tetragonal STO, La_Sr–V_O complex, charge +3, on the O site with 2 Ti at 1.96 Å and 4 Sr at 2.67 to 2.85 Å, atom: Sr with 12 O at 2.62 to 3.07 Å, 4.8 Å from the defect by HSE06 ΔSCF on r2SCAN geometries (remark: such values missed their lab check, which had only other elements) → core-level Sr 3d binding-energy shift (relative to the perfect crystal) 0.08 eV